Simulation summary

formula	case	functional	remark	isotropic Zr-91 hyperfine coupling of the atom with the most spin (charge state -1) [MHz]
Zr at the Si site near the interface of orthorhombic Hf0.5Zr0.5O2(100) on a-SiO2	1.1 Å into the amorphous SiO2 from interface 1, at a site bonded to 4 O	HSE06 hybrid DFT	one site in one model; this method missed its lab check	-646.7